Simulation summary

According to DFT-r2SCAN, a neutral Pt-on-Ge antisite (site 3 of 3) in Pd4PtNiGe3 (No. 1) (pure-element reservoirs, 27-atom supercell) has a formation energy of 2.80 eV. According to r²SCAN+rVV10, a neutral vacant Al site (site 1 of 2) in MgAl2Se4 (No. 82) (pure-element reservoirs, 35-atom supercell) (remark: doubtful: it includes the strain energy of another functional's geometry) has a formation energy of 5.70 eV. At the DFT-r2SCAN level, a neutral vacant Sb site (site 4 of 4) in Ga5AlAs2Sb4 (No. 8) (pure-element reservoirs, 36-atom supercell) (remark: doubtful) shows a formation energy of 2.76 eV. At the DFT-r2SCAN level, a neutral Cu vacancy in CuNi3Sn2Sb (Cm) (35-atom cell, from the pure elements) shows a formation energy of 0.48 eV. At the SOGGA11 level, a neutral Si-on-Ge antisite (site 14 of 15) in ordered Ge0.9375Si0.0625 (No. 8) (64-atom host supercell, Ge-rich regime) (remark: doubtful: it includes the strain energy of another functional's geometry) shows a formation energy of -0.15 eV. At the r²SCAN+rVV10 level, a neutral Ru-on-W antisite in RuWO5 (Pmma) (28-atom cell, from the pure elements) shows a formation energy of 5.74 eV. At the PET-OMat-S (machine-learned potential) level, a neutral Au-on-Cr antisite in CrAu2 (No. 139) (24-atom host supercell, Au-rich regime) shows a formation energy of 0.07 eV. At the SG4 level, a neutral vacant Pt site (next to 3 Al, 4 Pt, 3 Sc and 1 Y) in YScPt4Al2 (No. 187) (pure-element reservoirs, 32-atom supercell) (remark: doubtful: it includes the strain energy of another functional's geometry) shows a formation energy of 2.55 eV. At the DFT-HSE06 level, a neutral Cu-on-Ca antisite in ordered CaCuP0.5As0.5 (No. 187) (pure-element reservoirs, 24-atom supercell) (remark: doubtful: it includes the strain energy of another functional's geometry) shows a formation energy of 3.49 eV. According to r²SCAN+SOC, a neutral Ru-on-W antisite in Ta3NbW2Ru2 (Pmm2) (32-atom cell, from the pure elements) (remark: doubtful: it includes the strain energy of another functional's geometry) has a formation energy of -0.40 eV. According to DFT (LDA), neutral N at an interstitial site in Ba2Sr2Pd (No. 123) (pure-element reservoirs, 30-atom supercell) (remark: doubtful: it includes the strain energy of another functional's geometry) has a formation energy of -2.39 eV. At the DFT-r2SCAN level, a neutral As-on-Sb antisite in Ga4PAs2Sb (P-42m) (32-atom cell, from the pure elements) shows a formation energy of -0.73 eV. At the DFT-r2SCAN level, neutral C at an interstitial site in ordered Hf0.5Zr0.5Zn (No. 123) (pure-element reservoirs, 32-atom supercell) shows a formation energy of 0.08 eV. At the DFT-HSE06 level, a neutral vacant S site (site 4 of 4) in Pb4Sn3S4Se3 (No. 8) (pure-element reservoirs, 42-atom supercell) shows a formation energy of 2.31 eV. According to DFT-r2SCAN, a neutral C interstitial in Ti3Co5B2 (P4/mbm) (40-atom cell, from the pure elements) (remark: doubtful) has a formation energy of 1.01 eV. According to DFT (LDA), a neutral vacant Sn site (site 1 of 2) in PbSn2S3 (No. 2) (pure-element reservoirs, 36-atom supercell) (remark: doubtful: it includes the strain energy of another functional's geometry) has a formation energy of 2.27 eV.